gas-phase dissociative electron attachment e⁻ + PdCl2(cod) → PdCl(cod)⁻ (rearranged) + Cl, cod: 1,5-cyclooctadiene | PBE0-D3(BJ)//ωB97X-D3(BJ) (remark: not checked against measurements) | thermodynamic threshold energy at 0 K: 1.09 eV
bare TiN(100), C atom (bonded to 3 H and C) of intact adsorbed RuCpEt(CO)2, coverage 0.86 per nm² | PBEsol ΔSCF on r2SCAN+rVV10 geometries (remark: not checked against measurements; the hole is probably overscreened in this small cell) | core-level C 1s binding-energy shift (relative to C bonded to 3 H and C in gaseous RuCpEt(CO)2, after adding the adsorbate-free surface's work function): -1.85 eV